At the rev-vdW-DF2 with spin-orbit coupling level, a 6-layer stack of WSe2 in AbA BcB AbA BcB AbA BcB stacking (sites lettered from the bottom, anions in capitals) (remark: not checked against measurements) shows a VB edge position at Γ relative to E_vac on the upper side of -5.047 eV, a VBM weight on layer 1 from the bottom of 4 %, a VBM weight on layer 2 from the bottom of 19 %, a VBM weight on layer 3 from the bottom of 28 %, a VBM weight on layer 4 from the bottom of 31 % and a VBM weight on layer 5 from the bottom of 15 %. According to HSE06 on r2SCAN+rVV10 geometries, 4L-MoS2 (AbA CaC AcA CbC) (stacking order: bottom → top, anions: uppercase) (remark: not checked against measurements) has a VB edge position at Γ relative to E_vac on the upper side of -5.826 eV, a VBM weight on layer 1 from the bottom of 12 %, a VBM weight on layer 2 from the bottom of 38 %, a VBM weight on layer 3 from the bottom of 38 %, a VBM weight on layer 4 from the bottom of 12 % and an energy of the conduction band bottom at K with the top-side vacuum level set to zero of -4.268 eV. At the rev-vdW-DF2 level, a 5-layer stack of WS2 in AbA BcB CaC AcA CbC stacking (sites lettered from the bottom, anions in capitals) (remark: not checked against measurements) shows a VB edge position relative to E_vac on the upper side of -5.435 eV and an energy of the conduction band bottom with the top-side vacuum level set to zero of -4.373 eV. At the rev-vdW-DF2 with spin-orbit coupling level, a 3-layer stack of BN in Ab Bc Ca stacking (stacking order: bottom → top, anions: uppercase) (remark: not checked against measurements) shows a VBM at K relative to the vacuum level above of -5.764 eV, a VBM weight on layer 1 from the bottom of 100 %, a VBM weight on layer 2 from the bottom of 0.00 %, a VBM weight on layer 3 from the bottom of 0.00 %, a CBM energy at the M point referenced to the top-surface vacuum level of -1.555 eV and a share of the CBM partial charge density in layer 1 from the bottom of 13 %. According to DFT-LDA, few-layer MoSe2 (N = 4, stacking order AbA BcB CbC BaB) (stacking order: bottom → top, anions: uppercase) (remark: not checked against measurements) has a VB edge position relative to E_vac on the upper side of -5.262 eV and an energy of the conduction band bottom with the top-side vacuum level set to zero of -4.417 eV.